r²SCAN+SOC run on HfZrRuRh in F-43m, neutral Zr-on-Hf antisite, 32-atom cell, from the pure elements (remark: doubtful: it includes the strain energy of another functional's geometry) finished: formation energy = 0.21 eV
PET-OMat-S+D3(BJ) (machine-learned potential) run on In3GaS3Se3 in R3, #146, neutral S vacancy, 40-atom cell, chemical potentials of the pure elements finished: formation energy = 1.95 eV
HSE06 run on Sc2IrCu in Fm-3m, #225, neutral Sc vacancy, 32-atom cell, chemical potentials of the pure elements (remark: doubtful: it includes the strain energy of another functional's geometry) finished: formation energy = 3.35 eV
r²SCAN+D4 run on In3Ga5Te4Se4 in Pm, #6, neutral Se antisite on the Te site (site 4 of 4), 32-atom cell, chemical potentials of the pure elements finished: formation energy = -0.44 eV
r²SCAN+SOC run on RhPt2Zn in Cmmm, #65, neutral Zn antisite on the Pt site, 32-atom cell, chemical potentials of the pure elements (remark: doubtful: it includes the strain energy of another functional's geometry) finished: formation energy = -0.14 eV
PBEsol run on TiTa5C3 in R3, #146, neutral interstitial O atom, 36-atom cell, chemical potentials of the pure elements finished: formation energy = -3.37 eV
r²SCAN run on Al7P3As3Sb in Imm2, #44, neutral As vacancy (site 3 of 3), 28-atom cell, chemical potentials of the pure elements finished: formation energy = 4.39 eV
r²SCAN+SOC run on Sr2ZnGa4Al3 in P-4m2, #115, neutral Ga vacancy (site 1 of 3), 30-atom cell, chemical potentials of the pure elements (remark: doubtful: it includes the strain energy of another functional's geometry) finished: formation energy = 1.19 eV
PBEsol run on MgHfTi2C in P4/mmm, #123, neutral Hf vacancy, 30-atom cell, chemical potentials of the pure elements finished: formation energy = 3.74 eV
PBEsol run on Mg3Zn4O7 in Imm2, #44, neutral Zn vacancy (site 1 of 2), 28-atom cell, chemical potentials of the pure elements finished: formation energy = 6.00 eV
SCAN+rVV10 run on LaNbO4 in P2_1, #4, neutral O vacancy (site 1 of 4), 24-atom cell, chemical potentials of the pure elements (remark: doubtful: it includes the strain energy of another functional's geometry) finished: formation energy = 6.09 eV
HSE06 run on Hf5C3Sn2 in C2/m, neutral Hf vacancy (site 3 of 3), 30-atom cell, from the pure elements (remark: doubtful: it includes the strain energy of another functional's geometry) finished: formation energy = 4.84 eV
HSE06 run on SrCaAg2As2 in P-3m1, #164, neutral As antisite on the Ag site, 24-atom cell, chemical potentials of the pure elements (remark: doubtful: it includes the strain energy of another functional's geometry) finished: formation energy = 1.12 eV
PET-OMat-S (machine-learned potential) run on CdZnSSe in P3m1, #156, neutral Zn antisite on the Cd site (next to 4 Se), 48-atom cell, chemical potentials of the pure elements finished: formation energy = -0.34 eV
PET-MAD-S 1.6 (machine-learned potential) run on MgAgF4 in P2_1/c, #14, neutral F vacancy (3-fold site), 24-atom cell, chemical potentials of the pure elements finished: formation energy = 2.27 eV
LDA run on defect stannite ZnGa2Se4 in I-42m, #121, neutral Ga vacancy, 35-atom cell, chemical potentials of the pure elements (remark: doubtful: it includes the strain energy of another functional's geometry) finished: formation energy = 4.30 eV